Computed values

According to r2SCAN with semicore states, an O atom (bonded to 1 In and 2 Ga at 1.84 to 2.12 Å) in a-InGaZnO4 obtained at a quenching rate of 270 K ps⁻¹ (melt-quench model no. 3, without defects) (remark: such values missed their lab check; a learned potential made the glass) has a ¹⁷O NMR quadrupolar coupling parameter C_Q of 5.13 MHz. At the B3LYP-D4/C-PCM level, the third transition state in the aqueous cleavage of the Si-N bond of Si(NH2)F2-N(SiH3)2 (a cluster model of silicon nitride) by F⁻ (3 further explicit waters, etchant at 1 mol/L, associative path; at this point: H transfer) shows a Si–N distance to the leaving group of 1.963 Å and a magnitude of the imaginary frequency ν‡ of 426 cm⁻¹. According to r2SCAN+rVV10, initially bare Pd(111), after adsorbing 11.4 H per nm² (0.79 nm² cell) (remark: from a provisional projection; r2SCAN+rVV10's magnetism here may be an artefact) has an ICOHP_avg,before of retained Pd–Pd back bonds for surface Pd that ends up bonded to 2 added H of -0.91 eV and a ⟨ICOHP⟩ of intact Pd–Pd backbonds, after modification, surface Pd with 2 added H of -0.77 eV. According to scalar-relativistic r2SCAN, an isolated pair of neutral Ge and Cd atoms (lowest electronic state found, relative to the separate atoms) (remark: not checked against measurements) has a potential energy of interaction with the atoms 0.8 Å apart of 444.3 eV, a potential energy of interaction with the atoms 0.9 Å apart of 280.6 eV, a potential energy of interaction with the atoms 1 Å apart of 174.9 eV, a potential energy of interaction with the atoms 1.1 Å apart of 108.8 eV, a potential energy of interaction with the atoms 1.2 Å apart of 68.34 eV and a potential energy of interaction with the atoms 1.3 Å apart of 43.42 eV. At the r²SCAN level, a Ga atom (bonded to 4 O at 1.81 to 1.89 Å) in amorphous In-Ga-Zn oxide (In:Ga:Zn = 2:1:2) (defect-free, quenched sample 1) (remark: such values missed their lab check; a learned potential made the glass) shows a ⁷¹Ga quadrupolar coupling constant C_Q of 12.5 MHz and an electric field gradient asymmetry parameter of 0.56. According to HSE, hafnium silicon selenide (No. 129) (r2SCAN-relaxed structure) has a (ρ₀λ)_a, constant mean free path of 22.7 ×10⁻¹⁶ Ω m², a ρλ along the c axis at constant λ of 155 ×10⁻¹⁶ Ω m² and a ρ×λ figure of merit (constant mean free path, from the isotropic average of the conductivity tensor) of 31.8 ×10⁻¹⁶ Ω m². According to HSE, Rh on Si's site in 4H-SiC (P63mc) (on the hexagonal site of Si, net spin 0 μB at charge +1 and 1 μB at charge 0) (remark: such values missed their lab check) has an emission linewidth at 0 K for electron capture by the +1 charge state of 0.37 eV and a luminescence band width at 0 K for capture of a hole by the defect with charge 0 of 0.36 eV. At the r2SCAN with HSE06 band edges level, a substitutional gold impurity at the silicon site in alpha-silicon nitride (Wyckoff 6c, CN = 4 (N), d_avg = 1.74 Å, growth conditions minimizing the formation energy, with μ_Au − μ_Au(element) = 0 eV and μ_Si − μ_Si(element) = -1.6 eV) (remark: not checked against measurements) shows a formation energy at the VBM for charge state +2 of 7.50 eV, a formation energy at the VBM for charge state +1 of 7.70 eV, a formation energy at the VBM for charge state 0 of 8.64 eV, a formation energy at the VBM for charge state -1 of 10.66 eV, a formation energy at the VBM for charge state -2 of 13.53 eV and a formation energy (EF = Eg/2) of 7.39 eV.